Task: estimate the DFT (r2SCAN) result for HfTiN$_{2}$ (P4/mmm).
Answer: density of states within about 0.4 eV of the Fermi level 0.406 states/eV per atom

Q: What does DFT (PBEsol) give for Fe incorporated on the Al sublattice in antiperovskite Sc$_{3}$AlN (on 1 of 7 sublattice sites)?
A: The density of states within about 0.4 eV of the Fermi level is 0.550 states/eV per atom, the spin polarisation near the Fermi level is -13.10 %, the net spin moment of the cell is 1.405 μB and the largest spin moment on one atom is 2.417 μB.

Q: What does DFT (PBEsol) give for Sb incorporated on the Se sublattice (site 2 of 3) in Cu$_{2}$SSe (P3m1) (11.1% Sb-doped)?
A: The density of states within about 0.4 eV of the Fermi level is 0.334 states/eV per atom.

Task: estimate the PW91 result for an ultrathin sheet of SnSiSe$_{4}$ (remark: doubtful).
Answer: density of states within about 0.4 eV of the Fermi level 0.132 states/eV per atom